Computed values

Crystal	Space group	System	Theory	Lattice parameter a [Å]	Average bond length at the dopant site (12 nearest neighbors) [Å]	Relative variation of the volume per atom [%]
Pt7Cu	Fm-3m	Ni substituting for Cu, 1 in 4	r²SCAN	7.805	2.754	-0.023